First-principles data

1. SrAgP in P63/mmc: DFT-r2SCAN density 5.37 g/cm3, E_hull (compound itself excluded from the hull) -56 meV/atom, cohesive energy Ec 3.57 eV per atom
2. Ca2NdSbO6 in P21/c, No. 14: DFT-r2SCAN density 5.35 g/cm3
3. In15AlTe8S16 in Cm: HSEsol density 4.44 g/cm3, E_hull (compound itself excluded from the hull) 29 meV/atom
4. CoNi3Si8 in Pm-3m, No. 221: DFT-r2SCAN density 4.98 g/cm3, E_hull (compound itself excluded from the hull) -18 meV/atom, cohesive energy Ec 5.07 eV per atom, DOS at EF 0.14 per eV per atom
5. CsFeCl4 in Pnma, No. 62: r²SCAN+U+rVV10 density 2.90 g/cm3, E_hull (compound itself excluded from the hull) 9 meV/atom [experimental value: density = 2.74 g/cm³ (BaSO4 type, single crystal)]
6. NaIrO2 in R-3m, No. 166: DFT-r2SCAN density 9.26 g/cm3, E_hull (compound itself excluded from the hull) 59 meV/atom, cohesive energy Ec 4.62 eV per atom
7. Sc3SiN2 in P63/mmc, No. 194: DFT-PBEsol density 3.92 g/cm3, E_hull (compound itself excluded from the hull) 66 meV/atom, DOS at EF 0.19 per eV per atom
8. Cr3Ni12Zn in P4/mmm, No. 123: DFT-r2SCAN density 8.76 g/cm3, E_hull (compound itself excluded from the hull) 15 meV/atom, cohesive energy Ec 4.25 eV per atom, DOS at EF 0.94 per eV per atom
9. YPdAg in Pmma: DFT-r2SCAN density 7.82 g/cm3, E_hull (compound itself excluded from the hull) 87 meV/atom, cohesive energy Ec 4.25 eV per atom, DOS at EF 0.56 per eV per atom
10. LaTe2 in P-3m1, No. 164: vdW-DF3-opt2 density 5.61 g/cm3, E_hull (compound itself excluded from the hull) 452 meV/atom, DOS at EF 1.06 per eV per atom [experimental value: LaTe2 (Fe2As structure, P4/nmm): density = 6.82 g/cm³]
11. ScC in Pnma, No. 62: DFT-r2SCAN density 3.81 g/cm3, E_hull (compound itself excluded from the hull) 8 meV/atom, cohesive energy Ec 6.41 eV per atom, DOS at EF 0.27 per eV per atom [experimental value: ScC (Fm-3m): density = 3.59 g/cm³]
12. Na2SeO4 in Fddd, No. 70: r²SCAN+rVV10 density 3.32 g/cm3, cohesive energy Ec 3.86 eV per atom [experimental value: density = 3.2 g/cm³]